DFT results

Within DFT-LDA, SnGe (P2₁/m) is found to have an electronic density of states near the Fermi level (within about 0.4 eV) of 0.101 states/eV per atom.
A 2D form of BiSbTe₃ (R3m) (layer count 3) was studied in DFT-LDA, where its cleaving energy equals 0.37 J/m2.